We ran r²SCAN+rVV10 on a C atom (bonded to 3 H and Hf) of intact adsorbed HfCp2Me2 on Ru(0001), with a quarter layer of O in hcp hollows (2×2) (coverage 0.99 per nm²) (remark: at best metastable, as a reacted form is lower) and found that its C-H bond distance is 1.10 Å, its C-Hf bond distance is 2.24 Å and its height relative to the topmost heavy atom of the surface before adsorption is 3.8 Å.

We ran r²SCAN+rVV10 on the reaction Si-O + NH3 → Si-NH2 + H-O of one molecule with one Si-O bond in organosilicate glass (SiCOH) with one methyl group to each Si (modelled as Si22C22O33H66) (at one 1.65 Å bond picked for a low transition state and for a low product, with the attacked Si bonded to 3 O and 1 C, and the leaving O to 2 Si at an angle of 128° to the bond) (remark: the glass is a bond-switching model) and found that its zero-point shift in the energy of the molecular precursor state at the bond (free gas and empty glass as reference) is 0.06 eV, its ZPE correction to the barrier measured from the separated reactants (free gas and empty glass) is 0.08 eV and its ZPE correction to ΔE_rxn (relative to the separated gas molecule and glass) is 0.08 eV.

When an O atom (bonded to 2 In and 2 Ga; 3.16 Å from the defect) at interstitial H (charge -1; as a hydroxyl; nearest metals Ga at 2.5 Å, In at 2.6 Å, Ga at 2.8 Å, In at 3.2 Å and In at 3.3 Å) in amorphous indium gallium oxide with an atomic In:Ga ratio of 1:1 is calculated with r2SCAN (remark: such values missed their lab check; a learned potential made the glass; metals trap two of the electrons, and in HSE06 such forms are almost never as stable as charge +1), the ¹⁷O C_Q is 3.30 MHz and the EFG tensor asymmetry is 0.33.

When zincblende AlN with 8.33% La cation substitution (unstressed, disorder represented by a single Al44La4N48 quasirandom cell) is calculated with LDA (remark: not checked against measurements), the unit-cell dimension a is 4.434 Å.

We ran one-shot HSE06 on r²SCAN+rVV10 orbitals and geometries on a free-standing (111) film of 5 cation layers cut from polar orthorhombic (Pca21) HfO2 (polar axis c, with 3 NH3 taken up on each face per 45 Å² cell) (remark: not checked against measurements; sensitive to the arrangement of H) and found that its change in ionization potential relative to the bare film (from the bulk VBM, averaged over both surfaces) is -2.78 eV.

When the gas-phase dissociation Et2S → CH3CH2SCH2CH2 + H (parent molecule: diethyl sulfide) is calculated with PBE0-D3(BJ)//ωB97X-D3(BJ) (remark: not checked against measurements), the bond dissociation energy at 0 K is 4.09 eV.

We ran r²SCAN+rVV10 on r²SCAN geometries on an interstitial metal atom, Ge, in organosilicate low-k dielectric (SiCOH) with [CH3]/[Si] = 2/3 (Fermi energy at midgap) (remark: not checked against measurements; the glass is a bond-switching model; no lower charge was tried) and found that its charge state with the lowest formation energy is 0.00 e.

When the aqueous ligand substitution [Ge(OH)5]⁻ + H4SiO4 → [Ge(H3SiO4)(OH)4]⁻ + H2O (ligand, in any protonation state: silicate) is calculated with r²SCAN-D4/SMD//B3LYP-D4 with 12 explicit outer waters (remark: not checked against measurements, and ωB97M-V/SMD's mean absolute error on binding constants is 1.8 log units), the decimal logarithm of the equilibrium constant K at 25 °C is 0.1.

We ran r2SCAN on an In atom (bonded to 5 O at 2.06 to 2.27 Å) in non-crystalline InGaZnO4 formed by cooling at 270 kelvin per picosecond (no defects, quench #5) (remark: such values missed their lab check, which had only other elements; a learned potential made the glass) and found that its ¹¹⁵In nuclear quadrupole coupling constant (C_Q) is -103 MHz and its EFG tensor asymmetry is 0.67.

We ran r2SCAN on an O atom (bonded to 4 In; 3.84 Å from the defect) at interstitial H (charge +1; as a hydroxyl; nearest metals In at 2.5 Å, In at 2.6 Å, In at 2.6 Å, In at 2.9 Å and In at 3.1 Å) in amorphous indium gallium zinc oxide with an atomic ratio of In:Ga:Zn = 10:1:1 (remark: not checked against measurements; a learned potential made the glass; without the cell's charged background, about 0.2 eV higher per unit of positive charge; with the core hole its sign may differ) and found that its initial-state chemical shift of the O 1s binding energy from its mean in the defect-free film is 0.26 eV and its initial-state O 1s core-level binding energy shift relative to the same atom in the defect-free structure is 0.10 eV.

We ran r2SCAN on the H_{i}–B_{Al} pair in w-aluminum nitride (charge +1, Cs symmetry, atom: the defect's B, with 3 N and 1 H as neighbours) and found that its highest single-atom vibrational wavenumber with all other atoms frozen is 806 cm-1, its single-atom vibrational frequency along the axis of intermediate stiffness with all other atoms frozen is 801 cm-1 and its Einstein wavenumber along the softest principal axis (all other atoms fixed) is 687 cm-1.

When the Ni–Os pair (neutral atoms, isolated) (most stable electronic state found, E = 0 for the dissociated atoms) is calculated with scalar-relativistic LDA (remark: not checked against measurements; lacks spin-orbit coupling, which matters here), the interatomic potential energy U(r) at r = 1.6 Å is 1.697 eV, the interatomic potential energy U(r) at r = 1.8 Å is -2.981 eV and the interatomic potential energy U(r) at r = 2 Å is -4.343 eV.

We ran scalar-relativistic Hartree-Fock on the Cu–Br pair (neutral atoms, isolated) (lowest-lying state found, central collision (b = 0), energy in the centre-of-mass frame) (remark: not checked against measurements) and found that its minimum approach distance at an energy of 1 eV is 1.746 Å, its minimum approach distance at an energy of 3 eV is 1.654 Å, its minimum approach distance at an energy of 10 eV is 1.476 Å, its minimum approach distance at an energy of 30 eV is 1.258 Å, its minimum approach distance at an energy of 100 eV is 1.004 Å and its minimum approach distance at an energy of 300 eV is 0.798 Å.

We ran rev-vdW-DF2 on an ordered monolayer of the thiol C8H18S (R-SH → RS* + ½ H2, R = octyl) on bare Co(0001) substrate (coverage 5.44 molecules nm⁻², 2 per surface cell) and found that its number of gauche defects in the tails is 0 per cell, its number of adsorbate–surface bonds averaged over the molecules is 3 per molecule and its mean S_ads–Co_surf bond length is 2.32 Å.

We ran HSE06 on r²SCAN geometries on a Zn atom (bonded to 4 O; 3.57 Å from the defect) at an O vacancy (charge 0; the missing O was bonded to 1 In, 1 Ga and 2 Zn; nearest metals Ga at 1.7 Å, In at 1.9 Å, Zn at 2.0 Å, Zn at 2.6 Å and Ga at 2.8 Å) in amorphous indium gallium zinc oxide with an atomic ratio of In:Ga:Zn = 2:1:3 (remark: such values missed their lab check; a learned potential made the glass; it may ionize in a larger cell) and found that its nuclear quadrupole coupling constant C_Q of ⁶⁷Zn is 26.7 MHz.

We ran rev-vdW-DF2 on r²SCAN+rVV10 geometries on the reaction Al-O + HCl → Al-Cl + H-O of one molecule with one Al-O bond in amorphous phase of Al2O3 (at a typical 1.77 Å bond making Al–O–Al angles of 130° and 134°, target Al bonded to 5 O, leaving O to 3 Al) (remark: the same calculation in r2SCAN+rVV10 missed its lab check on reaction energies; a learned potential made the glass; other bonds change too; the search is unsure in glasses with a metal; the molecule falls apart with no barrier; the attacked bond doesn't fully break; counted from a lower form of the glass) and found that its reaction energy ΔE referenced to the isolated molecule and the bare glass, negative if favorable is 2.60 eV.

When W(110) under 1.5% of biaxial tension is calculated with r²SCAN+rVV10, the work function φ is 4.92 eV.

We ran rev-vdW-DF2 on an adlayer of acac on Co/Si-terminated CoSi(100) (1.17 nm² cell, acac: acetylacetonate) and found that its work function for an areal density of 3.4 adsorbates per nm² is 3.03 eV, its Bader net charge per adsorbed species (mean) at 3.4/nm² is -0.95 e, its work function for an areal density of 4.3 adsorbates per nm² is 4.56 eV, its Bader net charge per adsorbed species (mean) at 4.3/nm² is -0.86 e, its work function for an areal density of 5.1 adsorbates per nm² is 4.15 eV and its Bader net charge per adsorbed species (mean) at 5.1/nm² is -0.81 e.

When the (111) surface of TiAl (titanium aluminide) [P4/mmm] (L10 structure, 16.2 Å slab, relaxed in the 1×1 cell, cut between atomic planes 2.31 Å apart, with Ti and Al outermost on both sides, for the Al atom 2.38 Å below the outermost atom) is calculated with r2SCAN (remark: r2SCAN probably overstates the clean faces' magnetism), the vertical shift from the bulk lattice site (positive towards the vacuum) is 0.01 Å, the in-plane displacement from the bulk position is 0.01 Å, the Bader effective charge Q is -0.72 e, the nearest Al–Ti separation is 2.796 Å and the magnetic moment on the atom is 0.01 μB.

When wurtzite GaN in which Be replaces 18.8% of the cations and 6.25% of the N sites are left vacant for charge compensation (σ = 0, monodomain, single SQS configuration, Ga39Be9N45) is calculated with PBEsol (remark: not checked against measurements), the e33 is 0.73 C/m2, the e31 is -0.45 C/m2, the e15 is -0.26 C/m2 and the piezoelectric stress constant e31,f of a clamped thin film is -0.64 C/m2.

We ran RPBE-D3//r²SCAN+rVV10 on AlMe2Cl adsorbed on diamond(100)-(2×1), with one H on each dimer atom (associative (non-dissociative) adsorption at 0.99 nm⁻²) (remark: not checked against measurements) and found that its Ead with ½ E([AlMe2Cl]2) as the gas-phase reference is 0.14 eV.

We ran r2SCAN on a Ga atom (bonded to 5 O; 3.58 Å from the defect) at interstitial H (charge -1; as H on metal; nearest metals Ga at 1.6 Å, Ga at 2.2 Å, Ga at 3.2 Å, Ga at 3.3 Å and In at 3.4 Å) in amorphous indium gallium zinc oxide with an atomic ratio of In:Ga:Zn = 1:4:1 (remark: not checked against measurements; a learned potential made the glass; usually not the lowest form at this charge; includes a lasting rearrangement of the glass; without the cell's charged background, about 0.2 eV higher per unit of positive charge; with the core hole its sign may differ) and found that its initial-state chemical shift of the Ga 1s binding energy from its mean in the defect-free film is -0.45 eV and its initial-state Ga 1s core-level binding energy shift relative to the same atom in the defect-free structure is -0.03 eV.

When the aqueous complexation reaction [In(H2O)6]³⁺ + CHN4⁻ = [In(CHN4)(H2O)5]²⁺ + H2O (ligand, in any protonation state: tetrazolate) is calculated with r²SCAN-D4/SMD//B3LYP-D4 with no outer waters (remark: the same calculation in ωB97M-V/SMD missed its lab check; the method's mean absolute error on like measurements is 8.8 log units), the decadic logarithm of the complexation constant at 25 °C is 9.0.

We ran HSE06 on r²SCAN+rVV10 geometries on Ti-substituted Pca2₁ ZrO2, 6.25% of cation sites ((111) epitaxial film, biaxial strain of -2%, alloy modelled by one Zr30Ti2O64 SQS, spatially uniform switching where the spacer layers turn polar and the polar layers turn into spacers) (remark: not checked against measurements) and found that its ferroelectric switching barrier is 25.5 meV per formula unit.

When the gas-phase reaction of IrH(CO)3 with H2 giving the oxidative-addition product IrH3(CO)3 is calculated with ωB97M-V//ωB97X-D3(BJ), the quantum tunnelling correction factor at 100 °C from the Eckart model for the highest transition state is 1, the quantum tunnelling correction factor at 200 °C from the Eckart model for the highest transition state is 1, the quantum tunnelling correction factor at 300 °C from the Eckart model for the highest transition state is 1 and the quantum tunnelling correction factor at 400 °C from the Eckart model for the highest transition state is 1.

We ran HSE06-D3(BJ)//r²SCAN+rVV10 with a CCSD(T) cluster correction on the etch step (*O)2SiF2 + H2O(g) → (*O)SiF2(OH) + *OH (H2O breaking the Si-O back bond; once the site has reacted with 1 HF) on amorphous SiO2 surface bearing 1.4 free OH groups per square nanometer (reacting Si: initial d(Si-F) = 1.58, 1.58 Å, d(Si-O) = 1.59, 1.60 Å, 1.60 Å bond broken, 1.45 nm² supercell) (remark: not checked against measurements; one patch of a glass that a learned potential made; one site of one small amorphous model; the surface is metastable, as it has a lower form) and found that its initial-state adsorption energy Ead (negative for binding) is -0.35 eV and its ΔE (separated reactants → product) is -0.03 eV.

We ran HSE06 (partly with r²SCAN force constants) + T-matrix and Boltzmann transport on P on O's site in β-Ga2O3 [C2/m] (threefold (two tetrahedral Ga neighbors) O site, charge -1, P relaxed off the site, no free-carrier scattering, averaged over directions) (remark: the same calculation in r2SCAN missed its lab check on dopants that give free carriers; the defect's scattering is probably a little low) and found that its lattice thermal conductivity at 300 K for a defect concentration of 1 × 10¹⁷ cm⁻³ is 16.2 W/(m·K), its κ_lat(300 K) at a defect concentration of 1×10¹⁸ cm⁻³ is 16.2 W/(m·K), its kL (300 K, defect conc. 1e19 cm⁻³) is 15.7 W/(m·K), its phononic thermal conductivity at 300 K with 1 × 10²⁰ defects per cubic centimeter is 12.8 W/(m·K) and its κL at 300 K with 1 × 10²¹ defects/cm³ is 6.85 W/(m·K).

When an O atom (bonded to 2 In and 1 Ga; 3.45 Å from the defect) at an O vacancy holding two H (charge +2; as one H on metal and a hydroxyl; the missing O was bonded to 2 In, 1 Ga and 1 Zn; nearest metals Ga at 1.7 Å, In at 2.2 Å, Zn at 2.6 Å, In at 2.7 Å and Ga at 3.7 Å) in amorphous In-Ga-Zn oxide (In:Ga:Zn = 1:3:2) is calculated with LAK on r²SCAN geometries (remark: such values missed their lab check; a learned potential made the glass), the ¹⁷O C_Q is 4.46 MHz.

When Si-terminated IrSi(011) with an adsorbed Ir atom (axes b < a < c) is calculated with optB88-vdW//rev-vdW-DF2 (remark: the same calculation in rev-vdW-DF2 missed its lab check), the ΔEf (reference: Ir(s)) is 1.10 eV.

When the reaction O-[C5H13O2Si]* + Hf(NMe2)4 → O-Hf(NMe2)3* + [C5H13O2Si]NMe2* (Hf(NMe2)4 = tetrakis(dimethylamido)hafnium) at a full inhibitor layer of trimethoxy(propyl)silane (bound by Si(nPr)(OMe)3 + H* → SiC5H13O2* + CH4O; 2.0 per nm²), less one molecule per cell, on amorphous TiO2 with 4.1 OH per nm² (1.46 nm² cell) is calculated with r²SCAN+rVV10 (remark: not checked against measurements; an unconfirmed saddle; one patch of a glass that a learned potential made), the transition-state energy relative to the separated reactants is 0.40 eV and the transition-state energy relative to the adsorbed state is 1.32 eV.

We ran DD-r²SCAN on N_{O} in bixbyite indium oxide (ground-state configuration in each charge state) (remark: not checked against measurements) and found that its relaxation volume of the defect with charge 0 is 2.6 Å3.

We ran PBEsol ΔSCF on r²SCAN+rVV10 geometries on a Hf atom (in H6HfN3; bonded to 3 N, and to 2 N of the surface) of the adsorbed product of the step N-Hf(NH2)2(NEtMe)* + NH3 → N-Hf(NH2)3* + HNEtMe (earlier: Hf(NEtMe)4 binds at N-H and loses NEtMe as HNEtMe, then NH3 replaces the grafted group's NEtMe with NH2, releasing HNEtMe (twice)) on (0001) face of beta-Si3N4 bearing 6.0 NH2 and 6.0 NH species per square nanometre (coverage = 0.67/nm2) (remark: its lab check passed, but had no case like this; its calibration, in a metal, may not carry over; the product may have lower forms; less sure for a transition metal in a compound) and found that its Hf 4f7/2 XPS binding energy referred to the vacuum level of the surface before adsorption and calibrated to a single measured peak is 19.16 eV.